[LDA] Zr3Co4Ge4 (Immm), -1.6% biaxial strain in the (001) plane: density of states within about 0.4 eV of the Fermi level = 0.723 states/eV per atom
[r²SCAN] orthorhombic Mn2 Si1 W1 (No. 40): density of states within about 0.4 eV of the Fermi level = 0.950 states/eV per atom, shear modulus (Hill average) = 129.4 GPa, Young's modulus (Hill average) = 336.7 GPa, highest zone-centre vibration of the computed cell = 390.5 cm⁻¹, Poisson's ratio (Hill average) = 0.301, longitudinal speed of sound in a polycrystal = 6.427 km/s
[HSE] monoclinic Ag1 Au3 In2 Pd6 (No. 8): density of states within about 0.4 eV of the Fermi level = 0.207 states/eV per atom
[r2SCAN+SOC] LaAg2Au2 (Immm): density of states within about 0.4 eV of the Fermi level = 0.407 states/eV per atom
[LAK] tetragonal Co3 Ni1 Zr8 (No. 89): density of states within about 0.4 eV of the Fermi level = 1.060 states/eV per atom
[mBEEF] trigonal Ba1 Ir2 O6 (No. 162): density of states within about 0.4 eV of the Fermi level = 0.481 states/eV per atom
[N12-SX] cubic Al1 C2 In1 La6 (No. 225): density of states within about 0.4 eV of the Fermi level = 0.476 states/eV per atom
[HSE] hexagonal C2 Si1 Ti3 (No. 194): density of states within about 0.4 eV of the Fermi level = 0.249 states/eV per atom
[GGA-PBEsol] orthorhombic Al9 Nb2 Ti1 (No. 69): density of states within about 0.4 eV of the Fermi level = 0.284 states/eV per atom, shear modulus (Hill average) = 104.0 GPa, Young's modulus (Hill average) = 244.8 GPa, highest zone-centre vibration of the computed cell = 380.6 cm⁻¹, energy of mixing from TiAl3 and NbAl3 in the I4/mmm structure = 0.645 meV/atom, Poisson's ratio (Hill average) = 0.177
[vdW-DF-cx] Cu3Au-type TiPt3: density of states within about 0.4 eV of the Fermi level = 0.783 states/eV per atom
[rVV10] trigonal S5 Se5 Ti4 Zr1 (No. 156): density of states within about 0.4 eV of the Fermi level = 0.362 states/eV per atom
[vdW-DF2] tetragonal B3 C1 Pd8 (No. 89): density of states within about 0.4 eV of the Fermi level = 0.442 states/eV per atom
[GGA-PBEsol] cubic Cu6 O8 Si1 (No. 216): density of states within about 0.4 eV of the Fermi level = 0.564 states/eV per atom, spin polarisation near the Fermi level = 10.02 %, elastic constant C11 = 29.83 GPa, elastic constant C12 = 37.56 GPa, elastic constant C44 = 9.14 GPa, largest spin moment on one atom = 0.456 μB
[MVS] Nb4Si3GeTe4 (I-42m): density of states within about 0.4 eV of the Fermi level = 0.430 states/eV per atom
[optB86b-vdW] TaMo3Se7Te (P3m1), at 3 GPa: density of states within about 0.4 eV of the Fermi level = 0.237 states/eV per atom
[TPSS] Ag2CuAuSb2 (P-4m2): density of states within about 0.4 eV of the Fermi level = 0.300 states/eV per atom